Sc3Ni2Ag (P4/mmm), +2.4% biaxial strain in the (100) plane by PET-OMAD-S (machine-learned potential) => strain-induced change in total energy 8.376 meV/atom, mean in-plane stress σ∥ (positive = tensile) 3.376 GPa